DFT results

r2SCAN run on Fe2Pt3Al (131) surface (No. 65) finished: surface energy per unit area = 1.9 J/m^2
r2SCAN run on Ti3C2N (01-12) surface (No. 164) finished: surface energy per unit area = 1.6 J/m^2